monoclinic HfO2 (P21/c), Sc on Hf's site next to Y on Hf's site, in its lowest form at each charge by r2SCAN (remark: the pair may not be bound; its two charges lie on unlike sites or axes; not checked against measurements) -> transition level above valence band (0/-2) 0.34 eV, pressure coefficient of the transition level's height above the valence band (0/-2) 2 meV/GPa, pressure coefficient of the transition level's depth below the conduction band (0/-2) 3 meV/GPa
alpha-aluminum(III) oxide, interstitial N atom, total spin moment of 1 μB in the +2 charge state and 2 μB in the +1 charge state by HSE06 (remark: the same atoms are lower as another defect) -> transition level above valence band (+2/+1) 2.17 eV, transition level below conduction band (+2/+1) 5.95 eV
wurtzite aluminium nitride, defect pair of substitutional Ge on the Al site and substitutional Zn on the Al site, most stable configuration of each charge state by HSE06 (remark: the pair may not be bound; not checked against measurements) -> transition level above valence band (0/-2) 5.19 eV, pressure coefficient of the transition level's height above the valence band (0/-2) 29 meV/GPa, pressure coefficient of the transition level's depth below the conduction band (0/-2) 14 meV/GPa
rutile TiO2 (P42/mnm), Tc on Ti's site, net spin 3 μB at charge -2 and 4 μB at charge -3 by DD-r2SCAN (remark: depends on the cell's size) -> transition level above valence band (-2/-3) 3.08 eV, transition level below conduction band (-2/-3) 0.39 eV
zinc-blende GaP (F-43m), Ir on Ga's site, in its lowest form at each charge by r2SCAN (remark: the spin is unsure; not checked against measurements) -> transition level above valence band (+1/0) 0.53 eV, pressure coefficient of the transition level's height above the valence band (+1/0) -13 meV/GPa, pressure coefficient of the transition level's depth below the conduction band (+1/0) -6 meV/GPa
B-Nb2O5 (C2/c), interstitial Cr by G0W0@r2SCAN + r2SCAN relaxation energies (remark: a lower state may be missing; less sure for a partly filled d or f shell; an unsure finite-size correction; the host's gap is unsure; not converged with the cell's size; not checked against measurements) -> transition level above valence band (+6/+5) 0.67 eV
C-type lanthanum sesquioxide, interstitial F atom by HSE06 (remark: r2SCAN misplaces the host's 4f levels; a lower state may be missing; the guest may have taken a host atom's site; the host's gap may be too narrow; this method missed its lab check) -> transition level above valence band (+1/-1) 1.19 eV, transition level below conduction band (+1/-1) 3.75 eV
molybdite (molybdic anhydride), substitutional Se on the O site, substitutional on Wyckoff letter c (multiplicity 4), molybdenum coordination number 1, mean neighbour distance 1.67 Å by r2SCAN+rVV10 with HSE06 band edges (remark: an unsure finite-size correction; the host's gap is unsure) -> transition level above valence band (+6/+4) 1.26 eV, transition level below conduction band (+6/+4) 1.99 eV
alpha-gallium mononitride, defect pair of substitutional Li on the Ga site and an interstitial Be atom, total spin moment of 1 μB in the +1 charge state and 0 μB in the 0 charge state by HISS (remark: it has rearranged away from the named sites; the same atoms are lower as another defect; this method missed its lab check) -> transition level above valence band (+1/0) 0.61 eV, transition level below conduction band (+1/0) 3.45 eV
magnesium zinc selenide MgZn3Se4 (P-43m), substitutional C on the Zn site, ordered alloy by HSE06 (remark: the host's gap may be too narrow) -> transition level above valence band (+2/+1) 0.99 eV, transition level below conduction band (+2/+1) 1.64 eV
α-beryllium monoxide, substitutional Ir on the Be site by DD-RSH-CAM (remark: spin-orbit coupling matters here, and is left out; less sure for a partly filled d or f shell; the host's gap may be too wide) -> transition level above valence band (0/-1) 7.14 eV, transition level below conduction band (0/-1) 4.52 eV, transition level above valence band (-1/-2) 8.08 eV, transition level below conduction band (-1/-2) 3.59 eV, transition level above valence band (-2/-3) 9.12 eV, transition level below conduction band (-2/-3) 2.54 eV
tetragonal lead(II) titanate (P4mm), substitutional Nb on the Pb site by DD-RSH-CAM (remark: less sure for a partly filled d or f shell) -> transition level above valence band (+3/+2) 1.87 eV, transition level below conduction band (+3/+2) 1.99 eV, transition level above valence band (+2/+1) 2.62 eV, transition level below conduction band (+2/+1) 1.24 eV
monoclinic zirconium(IV) oxide (P21/c), substitutional F on the O site, 3-coordinate O site, mean O–Zr bond length 2.09 Å, spin-only moments 0 μB (charge +1) and 1 μB (charge 0) by HSE06 -> transition level above valence band (+1/0) 5.11 eV, transition level below conduction band (+1/0) 0.18 eV
P on S's site in free-standing monolayer WS2 (2H) under 4% biaxial tension by r2SCAN+rVV10 + SOC (remark: such values missed their lab check) -> transition level above valence band (0/-1) 0.47 eV, transition level below conduction band (0/-1) 0.51 eV, transition level relative to the vacuum level (0/-1) -5.20 eV
4H-carborundum, defect pair of substitutional Al on the Si site and substitutional Al on the Si site, most stable configuration of each charge state by HSE06 (remark: the spin is unsure; its two charges lie on unlike sites or axes; not checked against measurements) -> transition level above valence band (0/-1) 0.25 eV, pressure coefficient of the transition level's height above the valence band (0/-1) 1 meV/GPa, pressure coefficient of the transition level's depth below the conduction band (0/-1) 2 meV/GPa
cubic zinc monosulfide, substitutional K on the Zn site by HSE06 (remark: the host's gap may be too narrow; not checked against measurements) -> transition level above valence band (+1/-1) 0.66 eV, transition level below conduction band (+1/-1) 2.71 eV